Computed values

PBEsol with spin–orbit coupling + Boltzmann transport run on fcc Ir(110) with 8.0 O atoms per nm², deposited at random and annealed, mean of 2 samples, 125 Å² surface cell (remark: the same calculation in r2SCAN missed its lab check) finished: complement of the specularity parameter, 1 - p (0 for specular scattering) = 0.570, Δρ·d per surface, thick-film limit, averaged over current directions = 4.19 μΩ cm nm, (ρ − ρ_bulk)·d per surface of a thick film, current parallel to [1-10] = 3.26 μΩ cm nm, (ρ − ρ_bulk)·d per surface of a thick film, current parallel to [001] = 5.13 μΩ cm nm
r²SCAN + Boltzmann transport run on Al-terminated NiAl(210) surface, CsCl structure type, atomically flat and clean, primitive surface mesh (remark: this method missed its lab check on pure metals) finished: complement of the specularity parameter, 1 - p (0 for specular scattering) = 0.817, Δρ·d per surface, thick-film limit, averaged over current directions = 10.67 μΩ cm nm, (ρ − ρ_bulk)·d per surface of a thick film, current parallel to [001] = 7.82 μΩ cm nm, (ρ − ρ_bulk)·d per surface of a thick film, current parallel to [1-20] = 13.53 μΩ cm nm, surface diffuseness 1 − p of the unrelaxed structure (0 = fully specular) = 0.819, fully diffuse value of one surface's contribution to (ρ − ρ0)d in a thick film = 13.06 μΩ cm nm
PBEsol + Boltzmann transport run on hexagonal close-packed Ru(10-10) with randomly deposited, annealed H at an areal density of 7.6 atoms/nm², mean of 2 samples, cut with its top layer 0.78 Å above the next, 92 Å² surface cell (remark: the same calculation in r2SCAN missed its lab check; the samples are probably one ordered structure) finished: complement of the specularity parameter, 1 - p (0 for specular scattering) = 0.591, Δρ·d per surface, thick-film limit, averaged over current directions = 4.01 μΩ cm nm, (ρ − ρ_bulk)·d per surface of a thick film, current parallel to [1-210] = 4.83 μΩ cm nm, (ρ − ρ_bulk)·d per surface of a thick film, current parallel to [0001] = 3.18 μΩ cm nm
r²SCAN + Boltzmann transport run on Si-terminated fluorite CoSi2(111) with an ordered adlayer of one O atom per primitive surface cell, termination with the outermost layer 0.77 Å above the (Co) layer beneath it, primitive surface unit cell (remark: this method missed its lab check on pure metals; the layer's order was imposed; the layer has no moiré or disorder to scatter from) finished: complement of the specularity parameter, 1 - p (0 for specular scattering) = 0.308, slope of film resistivity versus inverse thickness per surface, thick-film limit = 5.82 μΩ cm nm
LAK + Boltzmann transport run on single Ru atom adsorbed on the fcc Rh(111) surface in each periodic cell, cell cross-section parallel to the surface: 100 Å² (remark: the same calculation in r2SCAN missed its lab check) finished: complement of the specularity parameter, 1 - p (0 for specular scattering) = 0.870, slope of film resistivity versus inverse thickness per surface, thick-film limit = 4.50 μΩ cm nm, diffuse scattering cross-section per defect, σ_diff = 21.5 Å², resistivity-thickness product increment from surface defects, per unit areal density (1 nm⁻²), referenced to the clean surface = 1.11 μΩ cm nm
LAK + Boltzmann transport run on Al-terminated θ-CuAl2(100) with 15.6 O atoms per nm², deposited at random and annealed, configurational average over 2 samples, terminating layer 1.09 Å above the subsurface (Al) layer as cut, surface cell of 115 Å² (remark: the same calculation in r2SCAN missed its lab check on pure metals; the bare face reconstructs in this cell) finished: complement of the specularity parameter, 1 - p (0 for specular scattering) = 0.718, Δρ·d per surface, thick-film limit, averaged over current directions = 10.67 μΩ cm nm, (ρ − ρ_bulk)·d per surface of a thick film, current parallel to [001] = 9.78 μΩ cm nm, (ρ − ρ_bulk)·d per surface of a thick film, current parallel to [010] = 11.57 μΩ cm nm
PBEsol with spin–orbit coupling + Boltzmann transport run on N/W(100) (bcc) with one N adatom per cell, cell cross-section parallel to the surface: 161 Å² (remark: the same calculation in r2SCAN missed its lab check; the bare face reconstructs in this cell) finished: complement of the specularity parameter, 1 - p (0 for specular scattering) = 0.624, slope of film resistivity versus inverse thickness per surface, thick-film limit = 12.61 μΩ cm nm, diffuse scattering cross-section per defect, σ_diff = 32.2 Å², resistivity-thickness product increment from surface defects, per unit areal density (1 nm⁻²), referenced to the clean surface = 6.50 μΩ cm nm
PBEsol + Boltzmann transport run on ideal flat Si-terminated MoSi2(101) surface of the C11b phase, free of adsorbates, termination with the outermost layer 0.99 Å above the (Mo) layer beneath it, primitive surface unit cell (remark: the same calculation in r2SCAN missed its lab check on pure metals) finished: complement of the specularity parameter, 1 - p (0 for specular scattering) = 0.534, Δρ·d per surface, thick-film limit, averaged over current directions = 55.68 μΩ cm nm, (ρ − ρ_bulk)·d per surface of a thick film, current parallel to [010] = 3.61 μΩ cm nm, (ρ − ρ_bulk)·d per surface of a thick film, current parallel to [10-1] = 108.45 μΩ cm nm, surface diffuseness 1 − p of the unrelaxed structure (0 = fully specular) = 0.535, fully diffuse value of one surface's contribution to (ρ − ρ0)d in a thick film = 104.26 μΩ cm nm